Computed values

[DFT (PBEsol)] RhAu2Zn3 (P4/mmm), on the lattice of RhNi2Zn3: calculated band-gap energy = 0.00 eV
[hybrid DFT (HSE06)] IrCuZnAl (I-4m2), on the lattice of IrCuZnGa: calculated band-gap energy = 0.00 eV
[DFT (LDA)] tetragonal Hg₃SeTe₂ (No. 119), -2.25% uniaxial strain along [100]: calculated band-gap energy = 0.00 eV
[hybrid DFT (HSE06)] monoclinic ordered Ba₀.₅Ca₀.₅CuAs₀.₅P₀.₅ (No. 12) (remark: doubtful): calculated band-gap energy = 0.24 eV
[hybrid DFT (HSE06)] monoclinic ordered K₁.₅Na₀.₅N₂I (No. 8): calculated band-gap energy = 0.00 eV
[r²SCAN+rVV10] tetragonal ordered Ge₀.₃₇₅Si₀.₆₂₅ (No. 121): calculated band-gap energy = 0.65 eV
[revPBE0] tetragonal AuLa₂LiO₂Se₂ (No. 115): calculated band-gap energy = 2.91 eV
[SCAN] rhombohedral ordered ZnSe₀.₅Te₀.₅ (No. 160): calculated band-gap energy = 0.92 eV; vs measured: ZnSe0.5Te0.5 (alloy, F-43m): band gap 2.12 eV
[DFT (r2SCAN)] orthorhombic AuMgCsSe₂ (No. 67), on the lattice of CsMgAuTe2: calculated band-gap energy = 2.37 eV
[DD-RSH-CAM] tetragonal ordered Ba₀.₈Ca₀.₂Te (No. 139): calculated band-gap energy = 2.62 eV
[DFT (PBEsol)] hexagonal CoS (No. 194), on the lattice of TaS: calculated band-gap energy = 0.00 eV
[hybrid DFT (HSE06)] orthorhombic SiC (No. 24), +1% biaxial strain in the (001) plane: calculated band-gap energy = 0.16 eV; vs measured: unstrained SiC (phase not stated): band gap 3.0 eV (indirect, at low temperature)
[hybrid DFT (HSE06)] trigonal MgPb₂S₃ (No. 164): calculated band-gap energy = 0.94 eV
[HSE12s] Nb2PdSi2 (Immm), +0.75% uniaxial strain along [100]: calculated band-gap energy = 0.00 eV
[HSEsol] rhombohedral Ta₂Sr₃O₈ (No. 166), on the lattice of Ba3Ta2O8: calculated band-gap energy = 5.15 eV
[hybrid DFT (HSE06)] tetragonal ordered Sn₀.₅Ge₀.₅As (No. 122): calculated band-gap energy = 0.00 eV